Computed values

Calculations on AlNi₂Ge in Fm3̄m with PET-OMat-S (machine-learned potential) yield a modulus of rigidity (Hill average) of 38.87 GPa, a Young's modulus E in the Hill approximation of 107.3 GPa, an elastic tensor component C11 of 173.8 GPa, an elastic tensor component C12 of 138.3 GPa, an elastic tensor component C44 of 65.18 GPa and a Poisson's ratio from the Hill-averaged bulk and shear moduli of 0.381.
Calculations on Ag₃InO₂ in Cmme with DFT-r2SCAN yield a mean density of states in a window of roughly ±0.4 eV centred on EF of 0.106 states/eV per atom.
With DFT-PBEsol, we obtain for ordered Ge₀.₅Si₀.₅O₂ in I4̄ (-2% biaxial strain in the (001) plane) a strain energy of 1.737 meV atom⁻¹ and an avg. in-plane stress (+ = tension) of -0.723 GPa.
Calculations on a sheet of InSe (+1% biaxial strain in its plane) with DFT-HSE06 yield a conduction band minimum below the vacuum level of 4.36 eV.
With DFT-PBEsol, we obtain for Hg₃Sb in Pmmm a compression modulus of 47 GPa.
With DFT-r2SCAN, we obtain for ZnCaO₂ in R3̄m (R-3m order with 38% unlike pairs) a total energy with respect to the R3̄m configuration with 25% unlike-atom pairs of -4.950 meV atom⁻¹.
With DFT-PBEsol, we obtain for InTaS₂ in P6̄m2 a mean density of states in a window of roughly ±0.2 eV centred on EF of 0.315 states/eV per atom and an average vF of 5.120 10⁵ m/s.
Calculations on ZnMg₂O₃ in I4/mmm (+1.5% biaxial strain in the (001) plane) with DFT-HSE06 yield a theoretical lowest direct bandgap of 4.993 eV.